Calculated properties

formula & system & theory & remark & shortest P–O bond length [Å] & longest P–O bond [Å] & interatomic distance between bonded P and C atoms [Å] & height above the topmost non-hydrogen atom of the adsorbate-free surface [Å] \\
\hline
(001)-oriented anatase TiO$_2$ after surface hydroxylation (4.7 × 10¹⁴ terminal OH groups/cm²) & P atom (bonded to 3 O and C) of intact adsorbed BuPO3H2, surface coverage 0.78 nm⁻² & r2SCAN+rVV10 & the real surface's full reconstruction is left out & 1.52 & 1.57 & 1.78 & 1.6 \\